DFT results

r²SCAN gives Ba2TaO5 (space group #71) a net magnetic moment μ of 0.12 μ_B/atom.